[PBEsol+DMFT] Sc₂MoGa₅ (I4mm), (1 0 0) slab, 6.1 Å thick: calculated band gap = 0.00 eV